tetragonal Al1 B1 P2 in P-4m2, No. 115 by PBEsol on HSE06 bands + spin-orbit coupling -> hole mobility along the stress direction at 300 K 473.2 cm2/V·s
GeSi5 in I-4m2 by PBEsol on HSE06 bands + spin-orbit coupling -> hole mobility along the stress direction at 300 K 926.1 cm2/V·s, mean hole mobility transverse to the applied stress at 300 K 943.3 cm2/V·s
tetragonal Al1 As2 B1 in P-4m2, No. 115, -0.8% uniaxial strain along [001] by PBEsol on HSE06 bands + spin-orbit coupling (remark: doubtful) -> hole mobility along the stress direction at 300 K 814.6 cm2/V·s